melt-quenched amorphous InGaZnO4 (quench rate 270 K/ps), Ga atom (bonded to 4 O; 3.95 Å from the defect) at interstitial H (charge -1; as H on metal; nearest metals Ga at 1.7 Å, Ga at 1.8 Å, Ga at 2.5 Å, In at 2.8 Å and Ga at 3.2 Å) | r²SCAN (remark: not checked against measurements; a learned potential made the glass; usually not the lowest form at this charge; includes a lasting rearrangement of the glass; without the cell's charged background, about 0.2 eV higher per unit of positive charge; with the core hole its sign may differ) | initial-state Ga 1s core-level binding energy shift relative to the Ga average in the defect-free film: 0.28 eV | Ga 1s BE shift (initial state only, same atom, defective minus pristine): -0.03 eV